Calculated properties

Compound & Symmetry & Method & Lowest zone-centre optic mode frequency (negative when imaginary) [1/cm] & Direction-averaged optical dielectric constant & Zero-frequency electronic refractive index (directional average) & Birefringence Δn (n$_e$ − n$_o$) \\
\hline
Cs$_2$YScS$_4$ & P$\bar{3}$m1 & DFT (PBEsol) & 50.19 & 5.709 & 2.389 & -0.181 \\